First-principles data

r²SCAN predicts that the Hf2Ta2Al3 (0001) surface (space group No. 191) (terminated by Ta over 2 Hf) has a work function of 3.9 eV.
r²SCAN gives the (112) surface of SrAu2Sn2 (space group P4/nmm) (ending in AuSn over Sr2Au2Sn2) a work function of 3.9 eV.
r²SCAN gives the LiNb10O18 (001) surface (space group No. 14) (terminated by a half layer of O over O, Nb, a half layer of O, Nb, 2 O, Nb, O, O, O, Nb, O, Nb, Li, Nb, O, Nb, O, O, O, Nb, 2 O, Nb and 2 O) a work function of 4.6 eV.
r²SCAN predicts that the Sc2NiSi2 (001) surface (space group No. 12) (terminated by Sc over Si) has a work function of 3.6 eV.
r²SCAN predicts that the LaMg4Pd (001) surface (space group No. 51) (terminated by La over 2 Mg) has a work function of 2.8 eV.
r²SCAN gives the V4SiC2 (100) surface (space group No. 63) (terminated by V4SiC2 over V4SiC2) a work function of 4.0 eV.
r²SCAN gives the NbNiGe (100) surface (space group No. 62) (terminated by a half layer of Nb over Ni) a work function of 4.0 eV.
r²SCAN predicts that the LaPd2SbP (001) surface (space group No. 129) (terminated by Sb over La) has a work function of 4.9 eV.
r²SCAN gives the Nb2P5 (001) surface (space group No. 62) (terminated by P over P, 2 Nb and P) a work function of 5.1 eV.
r²SCAN gives the Cu2MnAl Heusler alloy (111) surface (space group No. 225) (terminated by Mn over Cu) a work function of 3.5 eV.
r²SCAN gives the Ti3TaO8 (001) surface (space group No. 3) (terminated by 2 O over Ti, Ti, 2 O, 2 O and Ta) a work function of 4.1 eV.
r²SCAN predicts that the CrNb3S6 (10-11) surface (space group No. 182) (terminated by Nb over S, S, Nb, S and Cr) has a work function of 3.9 eV.
r²SCAN predicts that the (10-11) surface of SrCa2Ag2Al7 (space group R-3m) (ending in Ag over 2 Al) has a work function of 4.3 eV.
r²SCAN predicts that the ScCo6Ge4 (10-10) surface (space group No. 187) (terminated by a half layer of Sc over Co) has a work function of 3.9 eV.
r²SCAN gives the Sc2MgPd4Al (001) surface (space group No. 123) (terminated by ScMg over 2 Pd) a work function of 3.5 eV.
r²SCAN gives the ErPtIn (11-21) surface (space group No. 189) (terminated by Pt0.5In (out of PtIn) over Er) a work function of 4.0 eV.
r²SCAN gives the Sr3CrN3 (10-11) surface (space group No. 176) (terminated by Sr over Sr and N) a work function of 2.5 eV.
r²SCAN gives the MgHfRhIn (100) surface (space group No. 99) (terminated by MgHf over RhIn) a work function of 3.6 eV.
r²SCAN gives the Ba3Al5 (10-11) surface (space group No. 194) (terminated by Ba over Al) a work function of 2.5 eV.
r²SCAN gives the hollandite KV4O8 (110) surface (terminated by a half layer of K over O) a work function of 3.3 eV.
r²SCAN gives the (110) surface of FeNi7 (space group Fm-3m) (ending in FeNi3 over 4 Ni) a work function of 4.2 eV.
r²SCAN gives the Sr3CuFe2O8 (010) surface (space group No. 47) (terminated by CuFe2O5 over Sr3O3) a work function of 5.9 eV.
r²SCAN predicts that the CaNiIn5 (112) surface (space group No. 123) (terminated by 2 In over CaNiIn) has a work function of 3.9 eV.
r²SCAN predicts that the Co13Ga3 (100) surface (space group No. 38) (terminated by Co3Ga over Co3Ga and 4 Co) has a work function of 4.5 eV.